Simulation summary

- monoclinic HfO<sub>2</sub> (space group P2<sub>1</sub>/c, No. 14), Rh<sub>i</sub> defect, total spin moment of 1 μB in the +4 charge state and 0 μB in the +3 charge state: HISS (remark: an unsure charge correction; the host also self-traps holes; such values missed their lab check) vertical optical ionization energy, hole to the valence band, initial charge state +4 1.38 eV